Formula, Space group, Case, Functional, Result
hexagonal HgP2, P6_3/mmc, -, "r2SCAN, over all directions", electron effective mass m* 0.23 m0
tetragonal LiKTe, P4/nmm, -, HSE06+D3, computed min. direct gap 3.67 eV; computed SOC-corrected band gap 3.40 eV; ρ 3.53 g/cm³; energy relative to competing phases -69 meV atom⁻¹
Ba3Zn5In2O11, F-43m, -, an optimally tuned hybrid with spin-orbit coupling, computed band gap 4.00 eV
tetragonal Pd5SiSb, P4/mmm, -, DFT-r2SCAN, formation energy -0.54 eV/atom
rhombohedral Cu3OsMg2(11-23), R-3m, -, DFT-r2SCAN, electron work function 4.09 eV
cubic ZnMn3C, Pm-3m, -, DFT-r2SCAN, formation energy -0.12 eV/atom
orthorhombic Ta2Ge, Pnma, -, DFT-r2SCAN, formation energy -0.38 eV/atom
orthorhombic HoTe3(010), Cmcm, -, r2SCAN+D3, γ_surf 0.21 J m-2
TiAl3-type Pd3Ta, -, -, DFT (LDA), compression modulus 259 GPa
CuNi2O4, C2/m, -, r2SCANh, computed band gap 0.49 eV
monoclinic Hf5MgN5, C2/m, "Vac_N^{0} defect, N-rich", DFT-r2SCAN, E_form 4.18 eV
hexagonal AgBaP, P6_3/mmc, -, DFT-HSE06, computed min. direct gap 1.10 eV; computed SOC-corrected band gap 0.73 eV